[r2SCAN+rVV10] clean m-HfO2(001), surface O atom (bonded to 2 Hf, and to Mo of the adsorbate; 0.1 Å above the adsorbate-free surface's top heavy atom) beside intact adsorbed MoO2Cl2, coverage 0.95 × 10¹⁴ cm⁻² (remark: the surface is metastable, as it has a lower form; partly dissociated, with a bond stretched by over 18%; at best metastable, as a reacted form is lower; a bond of the surface opens): shortest bond length O-Hf = 2.04 Å, longest bond length O-Hf = 2.48 Å, bond length O-Mo (to the adsorbate) = 1.92 Å